Pt5Ni3Si8 (Pm), Ru substituting for Ni (site 1 of 3), 1 in 6 | vdW-DF-C09 (remark: doubtful: it includes the strain energy of another functional's geometry) | substitution energy -0.35 eV
Ti3AlC2 (P63/mmc), B substituting for C, 1 in 16 | optB88-vdW (remark: doubtful: it includes the strain energy of another functional's geometry) | substitution energy 1.45 eV
monoclinic SrAu$_{8}$Ag$_{3}$ (Cm), $\mathrm{Li_{Ag}}$ defect (next to 3 Ag, 12 Au and 1 Sr), on 1 of 9 sublattice sites | MACE-MPA-0 (machine-learned potential) | substitution energy -1.02 eV
Ba5Ta4O15 (P-3m1), Ir substituting for Ta (3-fold site), 1 in 4 | r²SCAN | substitution energy 8.98 eV
orthorhombic In$_{3}$Ga$_{3}$As$_{2}$Sb$_{4}$ (Pmm2), $\mathrm{Si_{Ga}}$ defect (site 1 of 3), on 1 of 6 sublattice sites | r²SCAN (remark: doubtful) | substitution energy 1.33 eV
tetragonal Y$_{3}$Pd$_{12}$In (P4/mmm), $\mathrm{Sc_{Y}}$ defect (site 2 of 2), on 1 of 6 sublattice sites | GGA-PBEsol | substitution energy 0.04 eV
trigonal ordered Sr$_{0.75}$Ca$_{0.25}$Al$_{2}$ (P3m1), $\mathrm{La_{Sr}}$ defect (next to 12 Al and 4 Sr), on 1 of 9 sublattice sites | GGA-PBEsol | substitution energy -0.65 eV
CoO2, Ru substituting for Co in a sheet, 1 in 12 | BEEF-vdW (remark: doubtful: it includes the strain energy of another functional's geometry) | substitution energy -0.23 eV
monoclinic In$_{4}$Al$_{2}$NP$_{5}$ (Pm), $\mathrm{Cd_{Al}}$ defect (site 2 of 2), on 1 of 4 sublattice sites | r²SCAN | substitution energy 1.98 eV
La2Sn2O7 (Fd-3m), Cd substituting for Sn, 1 in 8 | GGA-PBEsol | substitution energy 5.27 eV
trigonal Nb$_{3}$TiC$_{2}$Sn$_{2}$ (P3m1), $\mathrm{Al_{Sn}}$ defect (next to 6 Nb and 6 Sn), on 1 of 8 sublattice sites | rev-vdW-DF2 (remark: doubtful: it includes the strain energy of another functional's geometry) | substitution energy -0.49 eV
InTe (Fm-3m), Pt substituting for In, 1 in 16 | HSE (remark: doubtful) | substitution energy 0.23 eV